Calculated properties

crystal; space group; system; functional; remark; result; lab value
triclinic As2Cu3O8; P-1, No. 2; uniaxially strained by -2.25% along [100], zero transverse strain; r2SCAN; not the ground state; "largest single-site spin moment (m_max) 0.725 μ_B; E_strained − E_unstrained 3.040 meV per atom; uniaxial tensile stress (negative in compression) -3.676 GPa"; -
rhombohedral GdNaSe2; R-3m, No. 166; -; HSE06; -; largest single-site spin moment (m_max) 6.872 μ_B; -
tetragonal BaMn2PSb; I4mm, No. 107; ferromagnetic (110) sheets with alternating magnetization; PBEsol+SOC; -; "largest single-site spin moment (m_max) 2.667 μ_B; magnitude of the largest atomic orbital magnetic moment 0.035 μ_B; energy relative to the FM-initialized state 66.72 meV per Mn atom"; -
TiMn2Pt; P4/mmm; spins up-up-down-down; PBEsol; -; "largest single-site spin moment (m_max) 2.077 μ_B; E − E(FM start) 9.865 meV per Mn atom; D(E) averaged from about 0.4 eV below to about 0.4 eV above EF 1.173 states/eV per atom"; -
cubic Ba3IrO6; Fm-3m, No. 225; -; r2SCAN; -; largest single-site spin moment (m_max) 1.684 μ_B; -
rhombohedral C2CdFeO6; R-3, No. 148; -; BEEF-vdW; -; largest single-site spin moment (m_max) 3.623 μ_B; -
γ-manganese sulfide; -; -; r2SCAN; not the ground state; largest single-site spin moment (m_max) 4.378 μ_B; ordered moment = 5 μB (wurtzite, for Mn)
monoclinic Eu3Fe2O5; C2/m, No. 12; -; PBE+U; -; largest single-site spin moment (m_max) 6.710 μ_B; -